Crystal	Space group	System	Functional	Remark	VBM depth below vacuum [eV]
GeAs2	-	freestanding sheet	r2SCAN+D3(BJ)-ATM	-	5.45
WMoS2Se2	-	sheet	r²SCAN	doubtful	6.10
LaAuAsH	P3m1	(11-20) surface, 13.0 Å film	GGA-PBEsol	-	4.08
KLiO	Cmce	(001) surface, 9.6 Å film	HSE	-	4.84
rubidium thallium fluoride RbTl2F7	#65	(100) slab, d_slab = 3.4 Å	N12	-	8.81
Ce2O2S	P-3m1	(11-20) surface, 5.9 Å film	HSE	-	3.18
Sr2HfS4	Pbam	(100) surface, 10.9 Å film	optPBE-vdW	-	5.33
FeSbSe	#14	(100) slab, d_slab = 11.3 Å	HSE	-	5.20
CdSnAsSb	#9	(010) slab, d_slab = 13.4 Å	r2SCAN+D3(BJ)-ATM	-	4.97
potassium manganese iodide K2MnI5	#107	(100) slab, d_slab = 12.5 Å	HSE	-	6.49
Ni-Sn-Bi compound NiSnBi	#166	(11-20) slab, d_slab = 4.2 Å	HSE	-	4.36
cesium palladium telluride Cs2PdTe2	#71	(100) slab, d_slab = 4.1 Å	HISS	-	4.11
high-pressure UO3	-	(100) slab, d_slab = 5.2 Å	PBEsol+U	-	7.63
cadmium iodide CdI2	#164	freestanding sheet, number of layers: 4	HSE06+D3	-	7.00
lithium iron aluminum oxide LiFeAl2O6	#12	(010) slab, d_slab = 12.6 Å	r2SCAN+rVV10	not the ground state	6.59
YSc2In2N5	I4/mmm	(110) surface, 9.3 Å film	vdW-DF3-opt2	-	4.05
barium strontium sulfide Ba2SrS3	#164	(10-10) slab, d_slab = 7.6 Å	LDA	-	5.01
rubidium gold bromide RbAuBr4	#14	(001) slab, d_slab = 4.4 Å	GGA-PBEsol	-	6.46
magnesium zinc oxide Mg2ZnO3	#36	(100) slab, d_slab = 14.7 Å	GGA-PBEsol	-	5.45
indium zirconium chloride In2ZrCl6	#12	(001) slab, d_slab = 22.9 Å	SOGGA	-	6.56
strontium calcium indium arsenide Sr2CaIn2As4	#12	(010) slab, d_slab = 8.5 Å	HISS	-	3.90
rubidium holmium sulfide RbHoS2	#166	(11-20) slab, d_slab = 6.0 Å	r²SCAN	not the ground state	4.25
YO2	C2/m	(010) surface, 5.6 Å film	r²SCAN	-	3.96
Al5P4Sb	Cm	(010) surface, 5.9 Å film	GGA-PBEsol	-	5.44